Calculated properties

crystal	system	functional	remark	quadrupole coupling C_Q of ¹⁷O [MHz]
amorphous InGaZnO4	O atom (bonded to 2 In, 1 Ga and 1 Zn; 3.19 Å from the defect) at an O vacancy (charge 0; the missing O was bonded to 1 In and 3 Ga; nearest metals Ga at 1.8 Å, Ga at 2.3 Å, Ga at 2.3 Å, In at 2.4 Å and Ga at 3.6 Å)	LAK on r²SCAN geometries	such values missed their lab check; a learned potential made the glass; it may ionize in a larger cell	2.65